Calculated properties

| Compound | System | Method | Remark | ΔEB(Si 2p) referenced to the average line position inside the silicon [eV] | Si 2p binding-energy shift in the initial-state approximation, referenced to the mean line inside the silicon [eV] | Final-state term of ΔEB(Si 2p) relative to the mean line in the Si interior [eV] |
|---|---|---|---|---|---|---|
| SiO2 on Si(001) under 1.5% biaxial tension | Si atom (bonded to 4 Si at 2.36 to 2.43 Å; 0.5 Å into the Si from the interface) in a stack | PBEsol ΔSCF on HSE06 geometries | atoms' shifts narrowly missed their lab check; one small model of the interface; the frozen core made Si's shifts 12% too large in test molecules | 0.04 | -0.09 | 0.13 |